Calculated properties

r²SCAN+rVV10 gives the reaction Si-Si + HF → Si-F + H-Si of one molecule with one Si-Si bond in amorphous SiC:H with a hydrogen content of 42 at.% (simulation cell Si₄₀C₄₄H₆₀) (at one 2.48 Å bond picked as typical, with the attacked Si bonded to 3 C and 1 Si, and the leaving Si to 3 C and 1 Si at angles of 99°, 107° and 110° to the bond, at the transition state) (remark: the glass is a bond-switching model; other bonds change too; the highest of 2 saddles) an imaginary frequency ω_i of the unstable mode in an otherwise rigid glass of 207 cm^-1, a distance between the attacked and leaving Si atoms of 2.79 angstrom, a distance between the attacked Si and the F of the molecule of 2.85 angstrom, a distance between the F of the molecule and the transferred H of 1.10 angstrom and a leaving Si–transferred H separation of 1.88 angstrom.

r²SCAN+rVV10 predicts that the reaction Si-CH3 + H2O → Si-OH + CH4 of one molecule with one Si-CH3 bond in hydrogenated amorphous silicon carbon nitride (SiCN:H) with 39 at.% H (model composition Si₃₆N₂₂C₂₈H₅₄) (activated complex formed at one 1.86 Å bond taken as typical, where the attacked silicon bonds to 2 N and 2 C and the departing carbon to 3 H and 1 Si, making angles of 110°, 110° and 113° with the bond) (remark: the glass is a bond-switching model) has an imaginary frequency ω_i of the unstable mode in an otherwise rigid glass of 800 cm^-1, a r(Si_attacked–C_leaving) of 2.25 angstrom, a distance between the attacked Si and the O of the molecule of 1.87 angstrom, a distance between the O of the molecule and the transferred H of 1.07 angstrom and a leaving C–transferred H separation of 1.59 angstrom.

r²SCAN+rVV10 gives the reaction Si-CH3 + H2O → Si-OH + CH4 of one molecule with one Si-CH3 bond in amorphous organosilicate dielectric (SiCOH) averaging 0.33 methyl groups per silicon atom (simulated as Si₃₀C₁₀O₅₅H₃₀) (activated complex formed at one 1.83 Å bond taken as typical, where the attacked silicon bonds to 3 O and 1 C and the departing carbon to 3 H and 1 Si, making angles of 110°, 111° and 111° with the bond) (remark: the glass is a bond-switching model) an imaginary frequency ω_i of the unstable mode in an otherwise rigid glass of 1102 cm^-1, a r(Si_attacked–C_leaving) of 2.16 angstrom, a distance between the attacked Si and the O of the molecule of 1.85 angstrom, a distance between the O of the molecule and the transferred H of 1.26 angstrom and a leaving C–transferred H separation of 1.35 angstrom.

r²SCAN+rVV10 gives the reaction Si-C + NH3 → Si-NH2 + H-C of one molecule with one Si-C bond in organosilicate glass (SiCOH) with CH2 as a quarter of its bridges (modelled as Si32C16O48H32) (at one 1.86 Å bond picked for a low transition state, with the attacked Si bonded to 2 O and 2 C, and the leaving C to 2 H and 2 Si at angles of 105°, 106° and 126° to the bond, at the transition state) (remark: the glass is a bond-switching model) an imaginary frequency ω_i of the unstable mode in an otherwise rigid glass of 497 cm^-1, a r(Si_attacked–C_leaving) of 2.72 angstrom, a distance between the attacked Si and the N of the molecule of 1.82 angstrom, a distance between the N of the molecule and the transferred H of 1.10 angstrom and a leaving C–transferred H separation of 1.74 angstrom.

r²SCAN+rVV10 gives the reaction Si-Si + HF → Si-F + H-Si of one molecule with one Si-Si bond in glassy SiO_x at x = 1.5 (Si₄₄O₆₆ structural model) (at one 2.33 Å bond picked as typical, with the attacked Si bonded to 1 O and 3 Si, and the leaving Si to 3 O and 1 Si at angles of 105°, 110° and 115° to the bond, at the transition state) (remark: the glass is a bond-switching model; other bonds change too) an imaginary frequency ω_i of the unstable mode in an otherwise rigid glass of 927 cm^-1, a distance between the attacked and leaving Si atoms of 2.62 angstrom, a distance between the attacked Si and the F of the molecule of 2.32 angstrom, a distance between the F of the molecule and the transferred H of 1.29 angstrom and a leaving Si–transferred H separation of 1.74 angstrom.

r²SCAN+rVV10 predicts that the reaction Si-CH3 + H2 → Si-H + CH4 of one molecule with one Si-CH3 bond in organosilica glass (SiCOH) with equimolar CH3 and Si (model composition Si₂₂C₂₂O₃₃H₆₆) (TS for breaking one 1.86 Å Si-C bond singled out for low TS energy, attacked Si center bearing 2 O and 2 C, outgoing C attached to 3 H and 1 Si with its other bonds 110°, 111° and 112° from the one that breaks) (remark: the glass is a bond-switching model; other bonds change too) has an imaginary frequency ω_i of the unstable mode in an otherwise rigid glass of 1163 cm^-1, a r(Si_attacked–C_leaving) of 2.21 angstrom, a distance between the attacked Si and the attacking H of the molecule of 1.69 angstrom, a d(H_attacking–H_transferred) of 1.15 angstrom and a leaving C–transferred H separation of 1.34 angstrom.

r²SCAN+rVV10 gives the reaction Si-N + NH3 → Si-NH2 + H-N of one molecule with one Si-N bond in amorphous SiBCN containing 8 atomic percent hydrogen (modeled as Si₂₈B₂₄N₅₄C₈H₁₀) (at one 1.67 Å bond picked as typical, with the attacked Si bonded to 3 N and 1 C, and the leaving N to 3 Si at angles of 124° and 140° to the bond, at the transition state) (remark: the glass is a bond-switching model; other bonds change too; the attacked bond doesn't fully break) an imaginary frequency ω_i of the unstable mode in an otherwise rigid glass of 1428 cm^-1, a r(Si_attacked–N_leaving) of 1.74 angstrom, a distance between the attacked Si and the N of the molecule of 1.81 angstrom, a distance between the N of the molecule and the transferred H of 1.27 angstrom and a leaving N–transferred H separation of 1.38 angstrom.

r²SCAN+rVV10 gives the reaction Si-CH3 + HBr → Si-Br + CH4 of one molecule with one Si-CH3 bond in carbon-doped oxide (SiCOH) with two CH3 for every three Si (amorphous Si₂₇C₁₈O₄₅H₅₄ model) (at one 1.85 Å bond picked for a low product, with the attacked Si bonded to 3 O and 1 C, and the leaving C to 3 H and 1 Si at angles of 111°, 111° and 111° to the bond, at the transition state) (remark: the glass is a bond-switching model) an imaginary frequency ω_i of the unstable mode in an otherwise rigid glass of 175 cm^-1, a r(Si_attacked–C_leaving) of 2.36 angstrom, a distance between the attacked Si and the Br of the molecule of 3.35 angstrom, a distance between the Br of the molecule and the transferred H of 2.14 angstrom and a leaving C–transferred H separation of 1.19 angstrom.

r²SCAN+rVV10 predicts that the reaction Si-O + H2O → Si-OH + H-O of one molecule with one Si-O bond in Na₂Si₂O₅ glass (at one 1.58 Å bond picked as typical, with the attacked Si bonded to 4 O, and the leaving O to 1 Si and 3 Na at angles of 92°, 108° and 132° to the bond, at the transition state) (remark: a learned potential made the glass; other bonds change too; the attacked bond doesn't fully break) has an imaginary frequency ω_i of the unstable mode in an otherwise rigid glass of 588 cm^-1, a r(Si_attacked–O_leaving) of 1.68 angstrom, a distance between the attacked Si and the O of the molecule of 2.06 angstrom, a distance between the O of the molecule and the transferred H of 1.24 angstrom and a leaving O–transferred H separation of 1.15 angstrom.

r²SCAN+rVV10 predicts that the reaction P-O + HCl → P-Cl + H-O of one molecule with one P-O bond in PSG with a 1:8 P:Si atomic ratio (modeled as Si₃₂P₄O₇₄) (at the TS of one bond taken as typical, 1.57 Å long, attacked P 4-fold coordinated by O, leaving O attached to 1 P and 1 Si at 122° from the bond) (remark: the glass is a bond-switching model) has an imaginary frequency ω_i of the unstable mode in an otherwise rigid glass of 145 cm^-1, a r(P_attacked–O_leaving) of 1.88 angstrom, a distance between the attacked P and the Cl of the molecule of 2.55 angstrom, a distance between the Cl of the molecule and the transferred H of 1.93 angstrom and a leaving O–transferred H separation of 1.01 angstrom.

r²SCAN+rVV10 gives the reaction Si-O + NH3 → Si-NH2 + H-O of one molecule with one Si-O bond in amorphous SiO₂ (OH/Si = 1/6, modeled as Si₃₆O₇₅H₆) (transition state for one 1.64 Å Si–O bond chosen for a low TS energy, attacked Si bonded to 4 O, leaving O bonded to 2 Si with a bond angle of 120°) (remark: the glass is a bond-switching model) an imaginary frequency ω_i of the unstable mode in an otherwise rigid glass of 97 cm^-1, a r(Si_attacked–O_leaving) of 2.53 angstrom, a distance between the attacked Si and the N of the molecule of 1.79 angstrom, a distance between the N of the molecule and the transferred H of 1.10 angstrom and a leaving O–transferred H separation of 1.47 angstrom.

r²SCAN+rVV10 gives the reaction Zr-O + NH3 → Zr-NH2 + H-O of one molecule with one Zr-O bond in amorphous ZrO2 (at one 2.18 Å bond picked for a low product, with the attacked Zr bonded to 6 O, and the leaving O to 4 Zr at angles of 100°, 103° and 106° to the bond, at the transition state) (remark: a learned potential made the glass; other bonds change too; the attacked bond doesn't fully break) an imaginary frequency ω_i of the unstable mode in an otherwise rigid glass of 1245 cm^-1, a r(Zr_attacked–O_leaving) of 2.20 angstrom, a distance between the attacked Zr and the N of the molecule of 2.41 angstrom, a distance between the N of the molecule and the transferred H of 1.31 angstrom and a leaving O–transferred H separation of 1.26 angstrom.

r²SCAN+rVV10 predicts that the reaction Si-O + H2O → Si-OH + H-O of one molecule with one Si-O bond in Si₂N₂O glass (at the TS geometry for scission of a representative 1.64 Å bond in a 128° Si–O–Si linkage, attacked Si attached to 1 O and 3 N, leaving-group O to 2 Si) (remark: a learned potential made the glass; the attacked bond doesn't fully break) has an imaginary frequency ω_i of the unstable mode in an otherwise rigid glass of 284 cm^-1, a r(Si_attacked–O_leaving) of 1.85 angstrom, a distance between the attacked Si and the O of the molecule of 1.83 angstrom, a distance between the O of the molecule and the transferred H of 1.44 angstrom and a leaving O–transferred H separation of 1.04 angstrom.

r²SCAN+rVV10 predicts that the reaction B-O + HF → B-F + H-O of one molecule with one B-O bond in B- and P-doped silica glass with B:P:Si = 3:2:14 (simulated as Si₂₈B₆P₄O₇₅) (at one 1.36 Å bond picked for a low transition state, with the attacked B bonded to 3 O, and the leaving O to 1 B and 1 Si at an angle of 139° to the bond, at the transition state) (remark: the glass is a bond-switching model; the attacked bond doesn't fully break) has an imaginary frequency ω_i of the unstable mode in an otherwise rigid glass of 939 cm^-1, a r(B_attacked–O_leaving) of 1.51 angstrom, a distance between the attacked B and the F of the molecule of 1.72 angstrom, a distance between the F of the molecule and the transferred H of 1.20 angstrom and a leaving O–transferred H separation of 1.19 angstrom.

r²SCAN+rVV10 gives the reaction Ti-O + H2O → Ti-OH + H-O of one molecule with one Ti-O bond in TiO₂ glass (in the transition state of attack at Ti bonded to 5 O, leaving O bonded to 3 Ti at 101° and 127° to the reacting bond, a single 1.88 Å bond selected for low TS energy) (remark: a learned potential made the glass; other bonds change too; the attacked bond doesn't fully break) an imaginary frequency ω_i of the unstable mode in an otherwise rigid glass of 919 cm^-1, a r(Ti_attacked–O_leaving) of 2.05 angstrom, a distance between the attacked Ti and the O of the molecule of 2.15 angstrom, a distance between the O of the molecule and the transferred H of 1.23 angstrom and a leaving O–transferred H separation of 1.20 angstrom.

r²SCAN+rVV10 gives the reaction Si-O + HF → Si-F + H-O of one molecule with one Si-O bond in borosilicate glass (BSG) with 4 B atoms per 15 Si atoms (Si₃₀B₈O₇₂ cell) (at one 1.63 Å bond picked for a low product, with the attacked Si bonded to 4 O, and the leaving O to 1 B and 1 Si at an angle of 137° to the bond, at the transition state) (remark: the glass is a bond-switching model) an imaginary frequency ω_i of the unstable mode in an otherwise rigid glass of 429 cm^-1, a r(Si_attacked–O_leaving) of 1.80 angstrom, a distance between the attacked Si and the F of the molecule of 2.00 angstrom, a distance between the F of the molecule and the transferred H of 1.13 angstrom and a leaving O–transferred H separation of 1.23 angstrom.